Computed values

r2SCAN+rVV10 run on anti-Ruddlesden-Popper Sr4P2O (I4/mmm) finished: mass density = 3.90 g/cc, energy relative to competing phases = -32 meV/atom, atomisation energy per atom = 4.34 eV atom⁻¹